DFT results

Task: estimate the PET-MAD-S 1.6 (machine-learned potential) result for Nb3Si (Pmmn).
Answer: max. Γ phonon freq. (computed cell) 322.4 cm⁻¹

Task: estimate the PET-MAD-S 1.6 (machine-learned potential) result for BiSbTe2Se2 (Cm, No. 8) (1 + 1 superlattice).
Answer: max. Γ phonon freq. (computed cell) 205.9 cm⁻¹

Task: estimate the EAM (force field) result for Zr2Co2Pd (Immm).
Answer: max. Γ phonon freq. (computed cell) 302.4 cm⁻¹

Q: What does PET-OMat-S (machine-learned potential) give for CuLaSrSTe2 (Cmcm, No. 63)?
A: The max. Γ phonon freq. (computed cell) is 267.2 cm⁻¹.

Task: estimate the PET-OMat-S (machine-learned potential) result for Al4Au3Sr2As (P-4m2, No. 115).
Answer: max. Γ phonon freq. (computed cell) 295.1 cm⁻¹

Task: estimate the MACE-MPA-0 (machine-learned potential) result for NiIr3La2As4 (P-4m2, No. 115).
Answer: max. Γ phonon freq. (computed cell) 196.1 cm⁻¹

Task: estimate the PET-OMat-S (machine-learned potential) result for SnCdSe (Cmme, No. 67).
Answer: max. Γ phonon freq. (computed cell) 123.7 cm⁻¹

Task: estimate the PBEsol result for CaBrCl (Cmmm, No. 65) (1 + 1 superlattice).
Answer: max. Γ phonon freq. (computed cell) 230.7 cm⁻¹